Task: estimate the PBEsol result for the (110) surface of SnGe (F-43m) (6.5 Å film, hydrogen-capped).
Answer: CBM depth below vacuum 3.7 eV

Q: What does r²SCAN+D3(BJ) give for a two-dimensional crystal of monoclinic ordered SnS$_{1.5}$Se$_{0.5}$ (No. 8) (1 layer)?
A: The calculated VBM–CBM gap is 1.5 eV.

Task: estimate the HSE06@PBE result for the orthorhombic Zn$_2$SnO$_4$ (010) surface (No. 55) (9.7 Å film).
Answer: calculated VBM–CBM gap 3.3 eV

Q: What does PBE give for the hexagonal NaSnSb (10-10) surface (No. 186) (14.9 Å film) (remark: doubtful: it includes the strain energy of another functional's geometry)?
A: The surface energy σ is 0.5 J m-2.